the gas-phase abstraction SiH(N(CH3)2)3 + F → SiH(N(CH2)(CH3))(N(CH3)2)2 + HF was studied in ωB97X-D3(BJ), where its C-H distance (reacting bond in the first reactant) equals 1.10 Å, its C-H Mayer bond order (reacting bond in the first reactant) equals 0.95 and its Hirshfeld charge on the C at the reaction site in the first reactant equals -0.06 e.
Within ωB97X-D3(BJ), the complex of Ga(C$_2$H$_5$)$_3$ with atomic fluorine that precedes the gas-phase abstraction yielding Ga(C$_2$H$_4$)(C$_2$H$_5$)$_2$ and HF (doublet) is found to have a C-H distance (bond that the reaction breaks) of 1.10 Å, a C-H Mayer bond order (bond that the reaction breaks) of 0.96, a F-H distance (bond that the reaction forms) of 2.76 Å and a F-H Mayer bond order (bond that the reaction forms) of 0.00.
Within ωB97X-D3(BJ), the gas-phase abstraction Co(Me-amd)2 + CH3 → Co(CH3NC(CH3)NCH2)(Me-amd) + CH4 (Me-amd: N,N'-dimethylacetamidinate) is found to have a C-H distance (reacting bond in the first reactant) of 1.10 Å, a C-H Mayer bond order (reacting bond in the first reactant) of 0.96, a Hirshfeld charge on the Co in the first reactant of 0.37 e and a Hirshfeld charge on the C at the reaction site in the first reactant of -0.07 e.
the transition state of the gas-phase abstraction Ir(Me-amd)(CO)2 + O → Ir(CH3NC(CH3)NCH2)(CO)2 + OH (triplet path; Me-amd: N,N'-dimethylacetamidinate) was studied in ωB97X-D3(BJ), where its C-H distance (breaking bond) equals 1.30 Å, its C-H Mayer bond order (breaking bond) equals 0.59, its O-H distance (forming bond) equals 1.26 Å and its O-H Mayer bond order (forming bond) equals 0.42.
the transition state of the gas-phase abstraction Pt(CH3)2(cod) + Br → Pt(CH2)(CH3)(cod) + HBr (doublet path; cod: 1,5-cyclooctadiene) was studied in ωB97X-D3(BJ), where its C-H distance (breaking bond) equals 2.37 Å, its C-H Mayer bond order (breaking bond) equals 0.04, its Br-H distance (forming bond) equals 1.45 Å and its Br-H Mayer bond order (forming bond) equals 0.84.
Within ωB97X-D3(BJ), the gas-phase abstraction Cu(Me-amd) + CH$_3$ → Cu(CH$_3$NC(CH$_3$)NCH$_2$) + CH$_4$ (Me-amd: N,N'-dimethylacetamidinate) is found to have a C-H distance (reacting bond in the first reactant) of 1.10 Å, a C-H Mayer bond order (reacting bond in the first reactant) of 0.97, a Hirshfeld charge on the Cu in the first reactant of 0.38 e and a Hirshfeld charge on the C at the reaction site in the first reactant of -0.08 e.
Within ωB97X-D3(BJ), the gas-phase B(CH$_3$)$_3$ + NH$_2$ → B(CH$_2$)(CH$_3$)$_2$ + NH$_3$ abstraction transition state (doublet path) is found to have a C-H distance (breaking bond) of 1.28 Å, a C-H Mayer bond order (breaking bond) of 0.60, a N-H distance (forming bond) of 1.34 Å and a N-H Mayer bond order (forming bond) of 0.45.
the transition state of the gas-phase abstraction SiH(CH3)3 + NH2 → SiH(CH2)(CH3)2 + NH3 (doublet path) was studied in ωB97X-D3(BJ), where its C-H distance (breaking bond) equals 1.30 Å, its C-H Mayer bond order (breaking bond) equals 0.56, its N-H distance (forming bond) equals 1.30 Å and its N-H Mayer bond order (forming bond) equals 0.51.